PBEsol with a finer k-mesh on r2SCAN+rVV10 geometries gives a shorted capacitor of wurtzite Al0.67Sc0.33N (0001) between Mo(110) electrodes (8 cation planes thick, ordered alloy with zigzag chains of the rarer cation, bcc Mo strained to fit the film, abrupt single-domain model, with 1/3 N removed and 1/3 O added for each outermost cation at its top interface, polarized toward the top interface) (remark: not checked against measurements; includes any change in the interface's reconstruction) an interface N replacement energy vs. the stoichiometric interface and N₂ and O₂ at 0 K (uncorrected) of -2.94 eV per N replaced.